Simulation summary

## HfSn2 (No. 123)
DFT-r2SCAN results
net magnetic moment: 0.00 μB/atom

## BaPrZnSbO6 (Pc)
DFT-r2SCAN results
volume: 13.2 Å³/atom

## Mg2PtSi (P63/mmc)
DFT-r2SCAN results
formation energy: -0.66 eV/atom

## Nb5Al2C3 (No. 166)
DFT-r2SCAN results
density: 6.63 g/cm³
energy above competing phases: 1 meV/atom
cohesive energy: 6.84 eV/atom
states at Fermi level: 0.29 per eV per atom